Calculated properties

| Crystal | Symmetry | System | Theory | Result | expt. |
|---|---|---|---|---|---|
| Sr₃In₂O₅F₂(001) slab | I4/mmm | - | DFT (r2SCAN) | ionization energy 3.91 eV | - |
| MoTe | P63/m | - | DFT (r2SCAN) | average volume per atom 29.1 Å3/atom | - |
| marcasite-type OsP₂ | - | - | hybrid DFT (HSE06) | calculated energy band gap 1.44 eV | band gap 1.2 eV (C18) |
| beta-ZnB₄O₇ | - | - | a learned potential, quasi-harmonic to first order, on a structure that the potential relaxed and DFT didn't | orientationally averaged coefficient of linear thermal expansion α at 300 K from a machine-learned interatomic potential 3.9 ppm/K; average coefficient of linear thermal expansion between 300 and 1000 K from a machine-learned interatomic potential 6.1 ppm/K; Grüneisen parameter γ at 300 K (MLIP) 1.00; thermal pressure coefficient αK_T at 300 K (MLIP) 2.73 MPa/K; linear thermal expansion coefficient along the a axis at 300 K from a machine-learning potential 3.3 ppm/K; αb (300 K, MLIP) 4.6 ppm/K | - |
| Ni₄AlGe₃ (nickel aluminum germanide) | Cm | - | PBEsol+DMFT at 600 K with a fixed double counting | magnetic-ion contribution to the states at the poorer edge of the DMFT gap (0 if there is no gap or a wide band sets it) 0.00 % | - |
| ZrSi₂O₆ | C2/c | compare: mixture | LDA against the same mixture relaxed again | formation energy with respect to competing phases (LDA) 76 meV/atom | - |
| Hf₂ZrGeO₈(001) slab | I4̄2m | - | r2SCAN+rVV10 | γ_surf 1.61 J m⁻² | - |
| InVO₄-V | - | - | hybrid DFT (HSE06) | calculated energy band gap 3.04 eV | - |
| LuRuGe (lutetium ruthenium germanide) | Pnma | (101) face | DFT (r2SCAN) | γ_surf 1.35 J m⁻² | - |
| La₂SnSe (lanthanum tin selenide) | R3̄m | - | r2SCAN+rVV10 | modulus of rigidity (G) 28 GPa; modulus of elasticity in tension 71 GPa | - |
| Zr₃WN₆ (zirconium tungsten nitride) | Ia3̄ | - | hybrid DFT (HSE06) | calculated energy band gap 1.86 eV | - |
| Ge₃Se₂S | C2/m | - | r2SCAN+rVV10 | magnetization M 0.00 μ_B/atom | - |
| nevskite (BiSe) | - | - | r2SCAN+rVV10 | heat of formation -0.36 eV/atom | formation enthalpy -46.1 kJ/mol (298.15 K) |
| Ca₂TaMoO₆ (calcium tantalum molybdenum oxide) | P2₁/m | - | r2SCAN+U | theoretical density 6.14 g/cm³; energy above the convex hull of competing phases -13 meV/atom | - |
| CaAl₂O₄ (calcium aluminum oxide) | P2₁/m | - | diffusion Monte Carlo on cohesion (with LDA's fixed nodes) | DMC atomization energy per atom 6.22 eV/atom | - |
| PbVO₃ (lead vanadium oxide) | P4mm | - | hybrid DFT (HSE06) | calculated energy band gap 3.18 eV | - |
| TaCo₂B₂ (tantalum cobalt boride) | I4/mmm | (112) face, treated as non-magnetic | DFT (r2SCAN) | γ_surf 3.02 J m⁻² | - |
| Co₃Ga₂ intermetallic | P4/mmm | - | r2SCAN+rVV10 | theoretical density 9.15 g/cm³; energy above the convex hull of competing phases 20 meV/atom; E_coh per atom 4.36 eV/atom; electronic DOS g(EF) 0.51 per eV per atom | - |
| CoMnN2 | R-3m | - | DFT (r2SCAN) | calculated energy band gap 0.00 eV | - |
| beta-LiGaO₂ | - | - | derived from DFT (r2SCAN) | Eg (r2SCAN starting point of G0W0) 3.97 eV | - |
| Fe₃Zn intermetallic | Cmmm | - | DFT (r2SCAN) | K0 154 GPa | - |
| CrVW₂O₈ (chromium vanadium tungsten oxide) | C2/m | - | r2SCAN+U | calculated energy band gap 0.53 eV | - |
| Nb₄Fe₃ intermetallic | P6/mmm | - | DFT (r2SCAN) | largest site-resolved magnetic moment 2.35 Bohr magnetons; saturation magnetisation μ_0M_s 0.59 T; absolute value of the spin polarization at EF 5 %; energy of the lowest non-ferromagnetic order relative to the ferromagnetic state 6 meV per magnetic atom | - |
| CoGaSn intermetallic | Pnma | (010) face | DFT (r2SCAN) | γ_surf 1.01 J m⁻² | - |